- gas-phase dissociative electron attachment e⁻ + SiMe3F → SiMe2F + CH3⁻: r2SCAN-D4//ωB97X-D3(BJ) (remark: not checked against measurements) thermochemical threshold at 0 K 3.87 eV
- porous OSG (SiCOH) with CH3/Si = 2/3 (Si$_{27}$C$_{18}$O$_{45}$H$_{54}$ cell), reaction Si-O + H2O → Si-OH + H-O of one molecule with one Si-O bond, single 1.61 Å bond picked for low TS energy, attacked Si 4-fold coordinated by O, leaving O 2-fold coordinated by Si, bond angle at that O 133°: PBE0-D3(BJ) on r2SCAN+rVV10 geometries (remark: not checked against measurements; the glass is a bond-switching model) encounter complex energy relative to the infinitely separated molecule and glass -0.38 eV
- CoCl$_2$(10$\bar{1}$4) facet, reaction Co* + 2 Cl* + 2 Hhfac(g) → Co vacancy + Co(hfac)2(g) + 2 HCl(g) at a top Co atom (originally bonded to 5 Cl), 1.49 nm^2 surface supercell: RPBE//r2SCAN+rVV10 (remark: r2SCAN+rVV10 missed its lab check on which materials etch; another spin state is close in energy) overall energy of reaction per atom etched 0.58 eV
- zincite (ZnO), B-for-Zn substitution, defect charge +1, concentration 1e20 cm⁻³, carrier-phonon scattering not included: HSE06 (partly with r2SCAN force constants) + T-matrix and Boltzmann transport (remark: the same calculation in r2SCAN missed its lab check on dopants that give free carriers; the defect's scattering is probably a little low; the longest shear waves are probably too slow) average rate of phonon scattering by defects at 0.5 THz 0.041 ns⁻¹, average rate of phonon scattering by defects at 1 THz 0.49 ns⁻¹
- amorphous SiO2 with 4.1 OH per nm², reaction [CHO2]* + MoO2Cl2 → Cl* + [CHO2]MoO2Cl at a full inhibitor layer of HCOOH (bound by HCOOH + OH* → CHO2* + H2O; 4.1 per nm²), less one molecule per cell,, 1.45 nm² cell: r2SCAN+rVV10 (remark: one patch of a glass that a learned potential made; the slab has a lower form) r‡(Mo–O) for the reacting atoms 2.25 Å, r‡(Cl–Si) for the reacting atoms 2.36 Å, r‡(Mo–Cl) for the reacting atoms 2.53 Å, r‡(O–Si) for the reacting atoms 1.86 Å
- hydroxylated monoclinic ZrO2(-111), with 4.5 bridging OH per nm², reaction O-H* + Ru(tmm)(CO)3 → O-Ru(CO)3(tmm·H)* (Ru(tmm)(CO)3 = tricarbonyl(trimethylenemethane)ruthenium) at a full inhibitor layer of butanal (bound by butanal + H* → C4H9O*; 3.0 per nm²), less one molecule per cell,, 1.33 nm² cell, gas at 10 Pa: transition-state theory on optB88-vdW//r2SCAN+rVV10 (remark: not checked against measurements; from a constrained structure, not a true saddle; the true top may be higher; with estimated vibrations) Arrhenius activation energy E$_a$ with the adsorbed state as initial state, T = 250 °C 1.10 eV, log10(k/s⁻¹) from the adsorbed state at 250 °C 3.4, decadic logarithm of the reverse reaction rate constant, k in s⁻¹, at 250 °C 6.4, log10(r$_{fwd}$ / s⁻¹) per site at 250 °C, reverse reaction neglected -0.4
- one W atom on free-standing monolayer GaSe with one Se vacancy in the upper face, where it lands from above, in a periodic sheet of 63 atoms: r2SCAN+rVV10 HOMO level, with the atom-side vacuum level as zero -5.36 eV, LUMO energy relative to the vacuum level on the atom's side -4.56 eV
- the aqueous cleavage of the Si-H bond of Si(OSiH3)3-H (a cluster model of silicon's native oxide) by water (helped by HF), 3 further explicit waters, etchant at 1 mol/L, an alternative to the lowest path found, associative path: ωB97M-V/SMD//B3LYP-D4 (remark: this method missed its lab check) activation free energy at 25 °C (largest rise from the reactants or any earlier minimum) 133.3 kJ mol⁻¹
- SiGe (F-43m) with P replacing 3.7% of the Si atoms (8.7×10²⁰ cm⁻³), neutral dopants arranged periodically in an ordered alloy, fixed undoped r2SCAN cell, without spin-orbit interaction: LAK on r2SCAN geometries (remark: the same calculation in HSE06 missed its lab check) calculated shift in band-gap energy when the undoped host is given as many electrons, balanced by a uniform positive background charge -0.004 eV, optical mass m$_{opt}$ with the donors replaced by host atoms and jellium at the same free-electron count 0.385 m_0, bare plasma energy of the jellium-doped host at the same electron density 1.76 eV
- CoSi$_2$, close-packed step with a triangular microfacet (type B) between (111) terraces, fluorite phase, monolayer step from vicinal (221), unreconstructed 10.8 Å terraces topped by an intact Si-Co-Si triple layer, edge termination ranked second in stability by PBEsol at the middle of the chemical potential range, its most undercoordinated atom Si with 4 neighbors, 1 extra Si per repeat unit beyond bulk and terraces, values for the Si having 9 neighbors out to 2.76 Å: PBEsol displacement Δz from the ideal bulk site along the outward normal of the vicinal surface 0.14 Å, mean bond strain with respect to the bulk crystal 0.6 %
- AlH(EtCp) adsorbed on Al/Ni-terminated NiAl(110): RPBE//rev-vdW-DF2 (remark: the same calculation in rev-vdW-DF2 missed its lab check; some starts fell apart, so it may be short-lived) formation energy E$_f$ with respect to solid aluminum and gaseous CH$_4$ and H$_2$ 7.55 eV
- Laves phase Cu$_3$Mg$_2$Si, (10$\bar{1}$1) single crystal, in-plane transport perpendicular to [$\bar{1}$2$\bar{1}$0], fully diffuse surface scattering (p = 0): r2SCAN + a Boltzmann size-effect model (remark: not checked against measurements; its bulk resistivity comes from a calculation that missed its lab check) resistivity of a 5 nm wide square wire at 295 K 24.3 μΩ cm, resistivity of a 10 nm wide square wire at 295 K 15.5 μΩ cm, resistivity of a 20 nm wide square wire at 295 K 10.7 μΩ cm
- gadolinium-doped wurtzite AlN (8.33% of cation sites), (0001) film, biaxial strain ε = -2%, one quasi-random cation arrangement in an Al$_{44}$Gd$_4$N$_{48}$ cell: HSE06 on r2SCAN+rVV10 geometries (remark: this method missed its lab check; 4f levels left out) calculated electronic band gap (counting any defect levels) 4.96 eV
- gas-phase reaction AlH2(NEt2) → AlH2(NHEt) + C2H4: PBE0-D3(BJ) (remark: not checked against measurements) enthalpy change of the reaction at 298 K 84.5 kJ mol⁻¹, ΔrS(298 K, 1 bar) 171 J/(mol K)
- MoO$_2$I$_2$ on Si-terminated hexagonal MoSi$_2$(10$\bar{1}$1): rev-vdW-DF2 longest Mo–O bond in the adsorbed species 1.97 Å
- organosilicate glass (SiCOH) with CH2 as a quarter of its bridges (modelled as Si32C16O48H32), one H2 molecule, at one cell's lowest site, centred 2.73 Å from the nearest atom of the undisturbed glass, closest contact H to H 2.65 Å, at rest: r2SCAN+rVV10 (remark: the glass is a bond-switching model) overall charge on the molecule by Bader partitioning -0.01 e, molecular bond distance d$_{mol}$ 0.747 Å, max. glass-atom displacement 0.09 Å, deformation energy of the glass 0.00 eV
- gaseous Ru(C4H6)(CO)2⁻, doublet, anion of: (butadiene)dicarbonylruthenium: ωB97X-D3(BJ) zero-point energy 2.821 eV
- gas-phase reaction MoOCl4 + Si(NH2)(OSiH3)3 → Mo(OSi(OSiH3)3)(NH2)Cl4, second reactant: a molecular model of an amino group on oxide; surface modeled: silicon oxynitride: ωB97X-D3(BJ) partial charge on the product's molybdenum atom (Hirshfeld scheme) 0.81 e, Hirshfeld partial charge on Si at the reaction center of the product 0.62 e
- junction of (111)-oriented fcc iridium with (0001)-oriented C40-phase NbSi$_2$, bottom-to-top order, commensurate at 3:1 surface unit cells, ≤0.9% strain, close-packed directions aligned: r2SCAN (remark: an idealized interface) Q$_{Bader}$/A of the lower Ir -8.1 e/nm², Q$_{Bader}$/A of the upper NbSi$_2$ 8.1 e/nm²
- reaction Ru(CH2CHCHCH2)(PhEt)* → Ru(CH2CHCHCH2)* + PhEt* on Ru(0001) precovered with 1.3 PhEt per nm², 1.59 nm² cell, PhEt: ethylbenzene: harmonic transition-state theory on r2SCAN+rVV10//rev-vdW-DF2 (remark: the same calculation in rev-vdW-DF2 missed its lab check on clean surfaces' barriers; an earlier saddle may be higher; may be too fast, as any rise to the separated fragments isn't counted) log10(k$_f$/s⁻¹) at 200 °C 11.8, log10(k$_f$/s⁻¹) at 300 °C 12.1, log10(k$_f$/s⁻¹) at 400 °C 12.2, log10 of the reactive sticking coefficient at 300 °C, neglecting site blocking by the layer 0.0
- gas-phase reaction TiCl3(acac) → TiCl2(acac) + Cl, acac: acetylacetonato: CCSD(T)//PBE0-D3(BJ) bond strength as the dissociation enthalpy at T = 298 K 298.4 kJ mol⁻¹
- the Σ49 (853)[-111] symmetric tilt grain boundary in fcc Al: r2SCAN (remark: not checked against measurements) interfacial work of separation 1.54 J/m^2
- amorphous TiO2 with 4.1 OH per nm², reaction O-H* + Hf(MeCp)2Me2 → O-Hf(MeCp)Me2* + MeCpH (Hf(MeCp)2Me2 = dimethylbis(methylcyclopentadienyl)hafnium), 1.46 nm² cell, gas at 10 Pa: transition-state theory on r2SCAN+rVV10 (remark: this method missed its lab check on sticking probabilities; an upper limit; one patch of a glass that a learned potential made; with estimated vibrations) log₁₀ of the Arrhenius prefactor for the surface reaction starting from the adsorbed state, in s⁻¹, at 250 °C 11.8, log10(k/s⁻¹) from the adsorbed state at 250 °C 2.8
- BN [P6$_3$mc], extrinsic (extra-plane) stacking fault on (0001): HSE06 on r2SCAN geometries (remark: not checked against measurements) planar fault energy -345 mJ/m²